{"compound": "perovskite-phase SrTiO3 with La occupying 1 of the Sr sites and N occupying 1 of the O sites in 8 formula units", "system": "lowest arrangement found, stress-free, space group P1, pseudocubic axes a ≤ b ≤ c, single domain at 0 K and fixed strain", "method": "r²SCAN+rVV10 with PBEsol's Born charges and ε∞", "remark": "this method missed its lab check; functionals disagree on whether it's polar; seems to include a switch that may be irreversible; the cell is polar, so this may be a frozen ferroelectric's response; omits the quantum motion that keeps real SrTiO3 non-polar", "large-signal permittivity along c over ±1 MV/cm": 253, "dielectric polarization induced by a c-axis bias of 1 MV/cm of the stiffer polarity [μC cm⁻²]": 13.75, "stored energy density U for a 1 MV/cm field in the less polarizable sense of the c axis [J/cm³]": 5.47, "field-induced polarization at 1 MV/cm along c (softer field polarity) [μC cm⁻²]": 30.80, "stored energy density at 1 MV/cm along c (softer field polarity) [J/cm³]": 6.11}
{"compound": "rutile TiO2 with 1 Lu for Ti and 1 Ta for Ti in 8 formula units", "system": "lowest arrangement found, stress-free, space group Cm, the ideal rutile cell's axes a ≤ b, single domain at 0 K and fixed strain", "method": "LDA", "remark": "the same calculation in r2SCAN+rVV10 missed its lab check; the cell is polar, so this may be a frozen ferroelectric's response; undoped rutile TiO2 comes out much too soft", "ΔD/(ε0 ΔE) along b between E = ±1 MV/cm": 136, "induced dipole moment per unit volume along b at 1 MV/cm (dielectrically stiffer sense) [μC cm⁻²]": 10.69, "ESD at 1 MV/cm along b (stiffer bias polarity) [J/cm³]": 4.96, "field-induced polarization at 1 MV/cm along b in the softer sense [μC cm⁻²]": 13.14, "energy stored per unit volume in a 1 MV/cm field along the softer of the ±b directions [J/cm³]": 6.80}
{"compound": "superlattice built from repeated rutile TiO2/HfO2 (100) bilayers", "system": "1 and 3 cation planes in turn, stress-free, space group P2, the ideal rutile cell's axes, single domain at 0 K and fixed strain", "method": "LDA", "remark": "the same calculation in r2SCAN+rVV10 missed its lab check; undoped rutile TiO2 comes out much too soft", "relative permittivity perpendicular to the layers, evaluated between ±1 MV/cm": 29.2, "induced dipole moment per unit volume perpendicular to the layers at 1 MV/cm [μC cm⁻²]": 2.49, "stored energy density ∫E dP from 0 to 1 MV/cm normal to the layers [J/cm³]": 1.25}
{"compound": "perovskite SrTiO3 supercell of 8 formula units with 1 Sr replaced by Ti and another 1 Sr removed", "system": "lowest arrangement found, stress-free, space group P1, pseudocubic axes a ≤ b ≤ c, single domain at 0 K and fixed strain", "method": "PBEsol", "remark": "the same calculation in r2SCAN+rVV10 missed its lab check; functionals give different space groups; seems to include a switch that may be irreversible; the cell is polar, so this may be a frozen ferroelectric's response; omits the quantum motion that keeps real SrTiO3 non-polar", "effective dielectric constant along the a axis over a ±1 MV/cm field range": 88.9, "polarization change ΔP along a under 1 MV/cm applied in the dielectrically stiffer sense [μC cm⁻²]": 5.27, "energy storage density (ESD) at 1 MV/cm in the stiffer of the ±a directions [J/cm³]": 2.36, "field-induced polarization along a at 1 MV/cm (softer sense) [μC cm⁻²]": 10.29, "stored energy density at 1 MV/cm along a (softer field polarity) [J/cm³]": 2.84}
{"compound": "rutile TiO2", "system": "(110) film strained 50% of the way to the lattice of WO2, space group Imma, the ideal rutile cell's axes a ≤ b, single domain at 0 K and fixed strain", "method": "r²SCAN+rVV10 with PBEsol's Born charges and ε∞", "remark": "this method missed its lab check; undoped rutile TiO2 comes out much too soft", "out-of-plane εr between E = −1 and +1 MV/cm": 90.2, "change in out-of-plane polarization from 0 to 1 MV/cm [μC cm⁻²]": 7.90, "out-of-plane Wst at 1 MV/cm [J/cm³]": 3.84}
{"compound": "TiO2 (anatase, 8 f.u.) with Ti partially replaced by 2 Sc and 1 W", "system": "lowest arrangement found, stress-free, space group Cm, the ideal anatase cell's axes a ≤ b, single domain at 0 K and fixed strain", "method": "LDA", "remark": "the same calculation in r2SCAN+rVV10 missed its lab check; functionals disagree on whether it's polar; the cell is polar, so this may be a frozen ferroelectric's response", "effective dielectric constant along the a axis over a ±1 MV/cm field range": 64.4, "polarization change ΔP along a under an applied field of 1 MV/cm [μC cm⁻²]": 5.61, "dielectric energy density under a field of 1 MV/cm applied along a [J/cm³]": 2.51}
{"compound": "rutile TiO2 with 2 Al for Ti and 1 O vacancy in 8 formula units", "system": "lowest arrangement found, (100) film at +1% biaxial strain, space group P1, the ideal rutile cell's axes, single domain at 0 K and fixed strain", "method": "PBEsol", "remark": "the same calculation in r2SCAN+rVV10 missed its lab check; undoped rutile TiO2 comes out much too soft", "out-of-plane εr between E = −1 and +1 MV/cm": 28.7, "change in out-of-plane polarization from 0 to 1 MV/cm, for the stiffer sign of the field [μC cm⁻²]": 2.41, "ESD (1 MV/cm, field normal to film, stiffer sense) [J/cm³]": 1.19}
{"compound": "rutile TiO2 supercell (8 formula units) with 1 Zr substituting for Ti", "system": "(110) film at +2% biaxial strain, space group Cm, the ideal rutile cell's axes a ≤ b, single domain at 0 K and fixed strain", "method": "PBEsol", "remark": "the same calculation in r2SCAN+rVV10 missed its lab check; functionals disagree on how polar it is; for one orientation of the dopants; the cell is polar, so this may be a frozen ferroelectric's response; undoped rutile TiO2 comes out much too soft", "out-of-plane εr between E = −1 and +1 MV/cm": 96.2, "change in out-of-plane polarization from 0 to 1 MV/cm [μC cm⁻²]": 8.43, "out-of-plane Wst at 1 MV/cm [J/cm³]": 4.14}
{"compound": "perovskite CaTiO3 with 1 substitutional Mg_Ti and 1 V_O in 8 formula units", "system": "lowest arrangement found, stress-free, space group P1, pseudocubic axes a ≤ b ≤ c, single domain at 0 K and fixed strain", "method": "PBEsol", "remark": "the same calculation in r2SCAN+rVV10 missed its lab check; the cell is polar, so this may be a frozen ferroelectric's response; r2SCAN+rVV10 overestimates undoped CaTiO3's permittivity", "ΔD/(ε0 ΔE) along b between E = ±1 MV/cm": 126, "induced dipole moment per unit volume along b at 1 MV/cm (dielectrically stiffer sense) [μC cm⁻²]": 7.88, "ESD at 1 MV/cm along b (stiffer bias polarity) [J/cm³]": 3.40, "field-induced polarization at 1 MV/cm along b in the softer sense [μC cm⁻²]": 14.27, "energy stored per unit volume in a 1 MV/cm field along the softer of the ±b directions [J/cm³]": 5.28}
{"compound": "anatase TiO2 with 1 Sn for Ti in 8 formula units", "system": "(101) film at -2% biaxial strain, space group Cm, the ideal anatase cell's axes, single domain at 0 K and fixed strain", "method": "r²SCAN+rVV10 with PBEsol's Born charges and ε∞", "remark": "this method missed its lab check", "out-of-plane εr between E = −1 and +1 MV/cm": 58.2, "change in out-of-plane polarization from 0 to 1 MV/cm, for the stiffer sign of the field [μC cm⁻²]": 4.95, "ESD (1 MV/cm, field normal to film, stiffer sense) [J/cm³]": 2.46}
{"compound": "perovskite (SrTiO3)_8 containing 1 substitutional Sn at Ti positions", "system": "stress-free, space group R3, pseudocubic axes a ≤ b ≤ c, single domain at 0 K and fixed strain", "method": "PBEsol", "remark": "the same calculation in r2SCAN+rVV10 missed its lab check; seems to include a switch that may be irreversible; the cell is polar, so this may be a frozen ferroelectric's response; omits the quantum motion that keeps real SrTiO3 non-polar", "large-signal permittivity along c over ±1 MV/cm": 217, "dielectric polarization induced by a c-axis bias of 1 MV/cm of the stiffer polarity [μC cm⁻²]": 6.86, "stored energy density U for a 1 MV/cm field in the less polarizable sense of the c axis [J/cm³]": 3.06, "field-induced polarization at 1 MV/cm along c (softer field polarity) [μC cm⁻²]": 31.38, "stored energy density at 1 MV/cm along c (softer field polarity) [J/cm³]": 7.90}
{"compound": "rutile TiO2 with 2 Al_Ti and 1 V_O per 8-f.u. cell", "system": "lowest arrangement found, (101) film clamped to the lattice of SnO2, space group P1, the ideal rutile cell's axes, single domain at 0 K and fixed strain", "method": "r²SCAN+rVV10 with PBEsol's Born charges and ε∞", "remark": "this method missed its lab check; the cell is polar, so this may be a frozen ferroelectric's response; undoped rutile TiO2 comes out much too soft", "out-of-plane εr between E = −1 and +1 MV/cm": 76.1, "change in out-of-plane polarization from 0 to 1 MV/cm, for the stiffer sign of the field [μC cm⁻²]": 5.64, "ESD (1 MV/cm, field normal to film, stiffer sense) [J/cm³]": 2.69}
{"compound": "perovskite (SrTiO3)_8 containing 1 substitutional Cd at Sr positions", "system": "stress-free, space group C2, pseudocubic axes a ≤ b ≤ c, single domain at 0 K and fixed strain", "method": "PBEsol", "remark": "the same calculation in r2SCAN+rVV10 missed its lab check; functionals disagree on whether it's polar; the cell is polar, so this may be a frozen ferroelectric's response; omits the quantum motion that keeps real SrTiO3 non-polar", "effective dielectric constant along the a axis over a ±1 MV/cm field range": 211, "polarization change ΔP along a under an applied field of 1 MV/cm [μC cm⁻²]": 18.59, "dielectric energy density under a field of 1 MV/cm applied along a [J/cm³]": 6.10}
{"compound": "GdScO3 with the perovskite structure", "system": "(001) film at +1% biaxial strain, space group P21/m, pseudocubic axes a ≤ b, single domain at 0 K and fixed strain", "method": "PBEsol", "remark": "not checked against measurements", "out-of-plane εr between E = −1 and +1 MV/cm": 23.3, "change in out-of-plane polarization from 0 to 1 MV/cm [μC cm⁻²]": 1.97, "out-of-plane Wst at 1 MV/cm [J/cm³]": 0.98}
{"compound": "perovskite (SrTiO3)_4 containing 1 substitutional Ce at Ti positions", "system": "stress-free, space group P1, pseudocubic axes a ≤ b ≤ c, single domain at 0 K and fixed strain", "method": "r²SCAN+rVV10 with PBEsol's Born charges and ε∞", "remark": "this method missed its lab check; seems to include a switch that may be irreversible; the cell is polar, so this may be a frozen ferroelectric's response; omits the quantum motion that keeps real SrTiO3 non-polar", "ΔD/(ε0 ΔE) along b between E = ±1 MV/cm": 198, "induced dipole moment per unit volume along b at 1 MV/cm (dielectrically stiffer sense) [μC cm⁻²]": 4.18, "ESD at 1 MV/cm along b (stiffer bias polarity) [J/cm³]": 1.99, "field-induced polarization at 1 MV/cm along b in the softer sense [μC cm⁻²]": 30.64, "energy stored per unit volume in a 1 MV/cm field along the softer of the ±b directions [J/cm³]": 3.85}
{"compound": "TiO2 in the rutile structure with Ti partially replaced by Ga and V (1 and 1, respectively, in 8 formula units)", "system": "lowest arrangement found, stress-free, space group P1, the ideal rutile cell's axes a ≤ b, single domain at 0 K and fixed strain", "method": "PBEsol", "remark": "the same calculation in r2SCAN+rVV10 missed its lab check; the cell is polar, so this may be a frozen ferroelectric's response; undoped rutile TiO2 comes out much too soft", "large-signal permittivity along c over ±1 MV/cm": 74.5, "dielectric polarization induced by a c-axis bias of 1 MV/cm of the stiffer polarity [μC cm⁻²]": 6.41, "stored energy density U for a 1 MV/cm field in the less polarizable sense of the c axis [J/cm³]": 3.16, "field-induced polarization at 1 MV/cm along c (softer field polarity) [μC cm⁻²]": 6.61, "stored energy density at 1 MV/cm along c (softer field polarity) [J/cm³]": 3.32}
{"compound": "Y/F co-substituted anatase TiO2 with 1 Y on the Ti sublattice and 1 F on the O sublattice per 16 f.u.", "system": "lowest arrangement found, stress-free, space group Pm, the ideal anatase cell's axes a ≤ b, single domain at 0 K and fixed strain", "method": "LDA", "remark": "the same calculation in r2SCAN+rVV10 missed its lab check; the cell is polar, so this may be a frozen ferroelectric's response; its symmetry isn't settled", "ΔD/(ε0 ΔE) along b between E = ±1 MV/cm": 77.0, "induced dipole moment per unit volume along b at 1 MV/cm (dielectrically stiffer sense) [μC cm⁻²]": 5.49, "ESD at 1 MV/cm along b (stiffer bias polarity) [J/cm³]": 2.58, "field-induced polarization at 1 MV/cm along b in the softer sense [μC cm⁻²]": 7.97, "energy stored per unit volume in a 1 MV/cm field along the softer of the ±b directions [J/cm³]": 2.68}
{"compound": "perovskite SrTiO3 with 1 Ga and 1 Nb both substituting for Ti per 8 formula units", "system": "lowest arrangement found, stress-free, space group P1, pseudocubic axes a ≤ b ≤ c, single domain at 0 K and fixed strain", "method": "LDA", "remark": "the same calculation in r2SCAN+rVV10 missed its lab check; the cell is polar, so this may be a frozen ferroelectric's response; omits the quantum motion that keeps real SrTiO3 non-polar", "large-signal permittivity along c over ±1 MV/cm": 148, "dielectric polarization induced by a c-axis bias of 1 MV/cm of the stiffer polarity [μC cm⁻²]": 12.63, "stored energy density U for a 1 MV/cm field in the less polarizable sense of the c axis [J/cm³]": 4.85, "field-induced polarization at 1 MV/cm along c (softer field polarity) [μC cm⁻²]": 13.35, "stored energy density at 1 MV/cm along c (softer field polarity) [J/cm³]": 4.97}
{"compound": "TiO2 in the rutile structure with Ti partially replaced by Ga and Ta (2 and 2, respectively, in 8 formula units)", "system": "lowest arrangement found, stress-free, space group Imm2, the ideal rutile cell's axes a ≤ b, single domain at 0 K and fixed strain", "method": "LDA", "remark": "the same calculation in r2SCAN+rVV10 missed its lab check; functionals disagree on whether it's polar; the cell is polar, so this may be a frozen ferroelectric's response; undoped rutile TiO2 comes out much too soft", "ΔD/(ε0 ΔE) along b between E = ±1 MV/cm": 106, "induced dipole moment per unit volume along b in a 1 MV/cm field [μC cm⁻²]": 9.30, "dielectric energy density at an applied field of 1 MV/cm in the b direction [J/cm³]": 4.25}
{"compound": "rutile-type TiO2", "system": "(001) film strained 25% of the way to the lattice of SnO2, space group I212121, the ideal rutile cell's axes a ≤ b, single domain at 0 K and fixed strain", "method": "PBEsol", "remark": "the same calculation in r2SCAN+rVV10 missed its lab check; its symmetry isn't settled; undoped rutile TiO2 comes out much too soft", "out-of-plane εr between E = −1 and +1 MV/cm": 473, "change in out-of-plane polarization from 0 to 1 MV/cm [μC cm⁻²]": 41.78, "out-of-plane Wst at 1 MV/cm [J/cm³]": 14.07}
{"compound": "rutile TiO2 with 1 Be for Ti and 2 Ta for Ti in 8 formula units", "system": "lowest arrangement found, stress-free, space group Cm, the ideal rutile cell's axes a ≤ b, single domain at 0 K and fixed strain", "method": "LDA", "remark": "the same calculation in r2SCAN+rVV10 missed its lab check; the rutile cell is partly reconstructed; the cell is polar, so this may be a frozen ferroelectric's response; undoped rutile TiO2 comes out much too soft", "ΔD/(ε0 ΔE) along b between E = ±1 MV/cm": 112, "induced dipole moment per unit volume along b at 1 MV/cm (dielectrically stiffer sense) [μC cm⁻²]": 7.33, "ESD at 1 MV/cm along b (stiffer bias polarity) [J/cm³]": 3.49, "field-induced polarization at 1 MV/cm along b in the softer sense [μC cm⁻²]": 12.29, "energy stored per unit volume in a 1 MV/cm field along the softer of the ±b directions [J/cm³]": 7.07}
{"compound": "perovskite-phase SrTiO3 with La occupying 2 of the Sr sites and Ga occupying 2 of the Ti sites in 8 formula units", "system": "one quasi-random cell, stress-free, space group Amm2, pseudocubic axes a ≤ b ≤ c, single domain at 0 K and fixed strain", "method": "r²SCAN+rVV10 with PBEsol's Born charges and ε∞", "remark": "this method missed its lab check; functionals disagree on whether it's polar; the cell is polar, so this may be a frozen ferroelectric's response; its symmetry isn't settled; omits the quantum motion that keeps real SrTiO3 non-polar", "effective dielectric constant along the a axis over a ±1 MV/cm field range": 145, "polarization change ΔP along a under an applied field of 1 MV/cm [μC cm⁻²]": 12.71, "dielectric energy density under a field of 1 MV/cm applied along a [J/cm³]": 4.30}
{"compound": "anatase TiO2 with 2 Nd for Ti and 1 O vacancy in 12 formula units", "system": "lowest arrangement found, stress-free, space group P1, the ideal anatase cell's axes a ≤ b, single domain at 0 K and fixed strain", "method": "r²SCAN+rVV10 with PBEsol's Born charges and ε∞", "remark": "this method missed its lab check; the anatase cell is partly reconstructed", "effective dielectric constant along the a axis over a ±1 MV/cm field range": 29.6, "polarization change ΔP along a under 1 MV/cm applied in the dielectrically stiffer sense [μC cm⁻²]": 2.52, "energy storage density (ESD) at 1 MV/cm in the stiffer of the ±a directions [J/cm³]": 1.26, "field-induced polarization along a at 1 MV/cm (softer sense) [μC cm⁻²]": 2.55, "stored energy density at 1 MV/cm along a (softer field polarity) [J/cm³]": 1.28}
{"compound": "perovskite (SrTiO3)_8 containing 4 substitutional Ca at Sr positions", "system": "one quasi-random cell, (110) film at 0% biaxial strain, space group Pm, pseudocubic axes a ≤ b, single domain at 0 K and fixed strain", "method": "r²SCAN+rVV10 with PBEsol's Born charges and ε∞", "remark": "this method missed its lab check; the perovskite cell's tilts and polarity may come from its cation order; for one orientation of the dopants; the cell is polar, so this may be a frozen ferroelectric's response; omits the quantum motion that keeps real SrTiO3 non-polar", "out-of-plane εr between E = −1 and +1 MV/cm": 120, "change in out-of-plane polarization from 0 to 1 MV/cm, for the stiffer sign of the field [μC cm⁻²]": 9.37, "ESD (1 MV/cm, field normal to film, stiffer sense) [J/cm³]": 4.13}
{"compound": "TbScO3 with the perovskite structure", "system": "stress-free, space group Pnma, pseudocubic axes a ≤ b ≤ c, single domain at 0 K and fixed strain", "method": "r²SCAN+rVV10 with PBEsol's Born charges and ε∞", "remark": "not checked against measurements", "large-signal permittivity along c over ±1 MV/cm": 28.4, "field-induced polarization at 1 MV/cm along the c axis [μC cm⁻²]": 2.42, "energy storage density at 1 MV/cm along c [J/cm³]": 1.19}
{"compound": "rutile TiO2 supercell (8 formula units) with 3 Te substituting for Ti", "system": "one quasi-random cell, stress-free, space group C2, the ideal rutile cell's axes a ≤ b, single domain at 0 K and fixed strain", "method": "LDA", "remark": "the same calculation in r2SCAN+rVV10 missed its lab check; the cell is polar, so this may be a frozen ferroelectric's response; undoped rutile TiO2 comes out much too soft", "large-signal permittivity along c over ±1 MV/cm": 106, "field-induced polarization at 1 MV/cm along the c axis [μC cm⁻²]": 9.26, "energy storage density at 1 MV/cm along c [J/cm³]": 4.56}
{"compound": "TiO2 (anatase, 8 f.u.) with Ti partially replaced by 1 Zn and 2 Sb", "system": "lowest arrangement found, stress-free, space group P2, the ideal anatase cell's axes a ≤ b, single domain at 0 K and fixed strain", "method": "LDA", "remark": "the same calculation in r2SCAN+rVV10 missed its lab check", "ΔD/(ε0 ΔE) along b between E = ±1 MV/cm": 27.5, "induced dipole moment per unit volume along b at 1 MV/cm (dielectrically stiffer sense) [μC cm⁻²]": 2.34, "ESD at 1 MV/cm along b (stiffer bias polarity) [J/cm³]": 1.17, "field-induced polarization at 1 MV/cm along b in the softer sense [μC cm⁻²]": 2.35, "energy stored per unit volume in a 1 MV/cm field along the softer of the ±b directions [J/cm³]": 1.17}
{"compound": "perovskite SrTiO3 with 4 Ca for Sr in 8 formula units", "system": "one quasi-random cell, (001) film clamped to the lattice of SrRuO3, space group Pm, pseudocubic axes a ≤ b, single domain at 0 K and fixed strain", "method": "PBEsol", "remark": "the same calculation in r2SCAN+rVV10 missed its lab check; the perovskite cell's tilts and polarity may come from its cation order; for one orientation of the dopants; the cell is polar, so this may be a frozen ferroelectric's response; omits the quantum motion that keeps real SrTiO3 non-polar", "out-of-plane εr between E = −1 and +1 MV/cm": 95.6, "change in out-of-plane polarization from 0 to 1 MV/cm [μC cm⁻²]": 8.38, "out-of-plane Wst at 1 MV/cm [J/cm³]": 4.16}
{"compound": "perovskite BaZrO3", "system": "(001) film at +1% biaxial strain, space group Fmmm, pseudocubic axes a ≤ b, single domain at 0 K and fixed strain", "method": "LDA", "remark": "not checked against measurements; its symmetry isn't settled", "out-of-plane εr between E = −1 and +1 MV/cm": 45.9, "change in out-of-plane polarization from 0 to 1 MV/cm [μC cm⁻²]": 3.98, "out-of-plane Wst at 1 MV/cm [J/cm³]": 1.96}
{"compound": "perovskite (SrTiO3)_4 containing 3 substitutional Ba at Sr positions", "system": "lowest arrangement found, (001) film at -1% biaxial strain, space group Pm, pseudocubic axes a ≤ b, single domain at 0 K and fixed strain", "method": "PBEsol", "remark": "the same calculation in r2SCAN+rVV10 missed its lab check; functionals give different space groups; for one orientation of the dopants; the cell is polar, so this may be a frozen ferroelectric's response; omits the quantum motion that keeps real SrTiO3 non-polar", "out-of-plane εr between E = −1 and +1 MV/cm": 38.7, "change in out-of-plane polarization from 0 to 1 MV/cm, for the stiffer sign of the field [μC cm⁻²]": 3.11, "ESD (1 MV/cm, field normal to film, stiffer sense) [J/cm³]": 1.53}
{"compound": "perovskite-phase SrTiO3 with La occupying 1 of the Sr sites and Al occupying 1 of the Ti sites in 4 formula units", "system": "lowest arrangement found, (001) film at +1% biaxial strain, space group P1, pseudocubic axes a ≤ b, single domain at 0 K and fixed strain", "method": "LDA", "remark": "the same calculation in r2SCAN+rVV10 missed its lab check; for one orientation of the dopants; the cell is polar, so this may be a frozen ferroelectric's response; omits the quantum motion that keeps real SrTiO3 non-polar", "out-of-plane εr between E = −1 and +1 MV/cm": 53.0, "change in out-of-plane polarization from 0 to 1 MV/cm, for the stiffer sign of the field [μC cm⁻²]": 4.56, "ESD (1 MV/cm, field normal to film, stiffer sense) [J/cm³]": 2.27}
{"compound": "perovskite SrZrO3 with 2 Ba for Sr in 8 formula units", "system": "one quasi-random cell, stress-free, space group P21/m, pseudocubic axes a ≤ b ≤ c, single domain at 0 K and fixed strain", "method": "PBEsol", "remark": "not checked against measurements", "ΔD/(ε0 ΔE) along b between E = ±1 MV/cm": 44.1, "induced dipole moment per unit volume along b in a 1 MV/cm field [μC cm⁻²]": 3.82, "dielectric energy density at an applied field of 1 MV/cm in the b direction [J/cm³]": 1.92}